First-principles data

- Ga7Ni3 (Im-3m), neutral nickel self-interstitial, 40-atom supercell, Ga-rich conditions: DFT (PBEsol) formation energy 1.5 eV
- C4Cu4N4SSe3 (Cm): hybrid DFT (HSE06) calculated density 3.289 g/cm³, mean nearest-neighbour distance 1.507 Å, cell parameter a 23.36 Å, lattice constant b 4.048 Å, lattice parameter c 7.021 Å, interaxial angle β in the conventional cell 107.4 degrees
- INaNiO6(11-20) surface (P312), 7.4 Å thick film: DFT (PBEsol) calculated band-gap energy 0.3 eV
- NdNi2Sb2 (P4/nmm): hybrid DFT (HSE06) N(E) within ~0.2 eV of EF 1.007 states/eV per atom, DOS spin polarization near EF 61.91 %, maximum atom-resolved spin moment 3.442 μ_B
- GaInTe3(010) surface (P21/c), 8.1 Å thick film: HSEsol+SOC (remark: doubtful: it includes the strain energy of another functional's geometry) surface energy σ 0.2 J/m²
- Ba4I5Sb(010) surface (C2/m), 10.1 Å thick film: DFT (PBEsol) surface energy σ 0.3 J/m²
- CoIr2, (110) surface slab, slab thickness ca. 9 Å, Miller indices {100} in the underlying cubic lattice, Rh substitution at the outermost Co positions: hybrid DFT (HSE06) N(E) within ~0.2 eV of EF 0.696 states/eV per atom, DOS spin polarization near EF -17.97 %, maximum atom-resolved spin moment 2.271 μ_B
- 6H-BaFeO3: hybrid DFT (HSE06) (remark: doubtful: the cells may be in different spin or electronic states, so their differences needn't come from the stated change) maximum atom-resolved spin moment 4.073 μ_B
- MgNi5(100) surface (Cmmm), 10.7 Å thick film: r2SCAN+rVV10 calculated band-gap energy 0.0 eV
- CaCo2NSi2 (I4/mmm): DFT-LDA N(E) within ~0.4 eV of EF 0.480 states/eV per atom
- S2Se2SnZr (Pmn21), free-standing 2D crystal, layer number N = 1: rVV10 (remark: doubtful: the gap is so narrow that the bands may be inverted) orientationally averaged effective hole mass (harmonic average) 0.392 m₀
- Mg4SnGeO8 (Cm): DFT (PBEsol) electron effective mass 0.31 m₀
- rock-salt AgCl(001) surface (Fm-3m), 8.2 Å thick film: DFT (r2SCAN) mean nearest-neighbour distance 2.743 Å, geometric slab thickness excluding atomic radii 5.675 Å, min. internuclear distance 2.714 Å
- La3OZn (Imma), neutral carbon interstitial, supercell size: 30 atoms, reference: pure elements: DFT (PBEsol) (remark: doubtful: the cell, or its vacuum, may be too small for this result) formation energy 0.4 eV
- ordered Cd0.4Zn0.6S (Cm): hybrid DFT (HSE06) calculated largest Eg near the Fermi energy 2.639 eV, calculated E_LUMO − E_HOMO 2.639 eV
- FeSn2Y6(10-10) surface (P-62m), 13.9 Å thick film: DFT (PBEsol) mean nearest-neighbour distance 2.995 Å, geometric slab thickness excluding atomic radii 12.11 Å, min. internuclear distance 2.829 Å